DFT results

PBEsol + transition-state theory with r2SCAN vibrations predicts that a vacancy on the Si sublattice (V_Si) in WSi2 [I4/mmm] (remark: the same calculation in r2SCAN missed its lab check on diffusion in compounds) has a log10(D_defect,c / cm² s⁻¹) at 300 °C of -12.1.
r2SCAN + transition-state theory with r2SCAN vibrations predicts that a surface Si vacancy on Si-terminated LaSi2(101) (ThSi2 structure) (surface reconstruction not considered) (remark: this method missed its lab check on pure metals' adatoms; its lowest form is 2 × Si vacancy plus Si adatom; a lower path may exist; a lower form of the defect may exist; may not be converged with the cell's size; uses lower magnetic states in which it wasn't relaxed; another, rearranged cut of this plane is lower; this ideal face wouldn't be stable in equilibrium) has a lg D_defect (D in cm²/s, 300 °C, ⊥ [010]) of -20.8.
r2SCAN + transition-state theory with r2SCAN vibrations predicts that a Si interstitial (Si_i) in MoSi2 [I4/mmm] (remark: this method missed its lab check on diffusion in compounds; a lower path may exist) has a log10(D_defect,c / cm² s⁻¹) at 300 °C of -24.2.
PBEsol + transition-state theory with r2SCAN vibrations predicts that Ir vacancy in IrSi [Pnma] (remark: the same calculation in r2SCAN missed its lab check on diffusion in compounds; the perfect crystal would probably distort at 0 K; a lower path may exist; the crystal distorts easily, so it may depend on the cell) has a log10 of the defect diffusion coefficient along the a axis in cm²/s at 300 °C of -26.1.
r2SCAN + transition-state theory with r2SCAN vibrations gives an Os interstitial (Os_i) in OsSi [Pm-3m] (remark: this method missed its lab check on diffusion in compounds; a lower path may exist; uses lower magnetic states in which it wasn't relaxed) a lg D of the migrating defect, D in cm² s⁻¹, 300 °C of -9.5.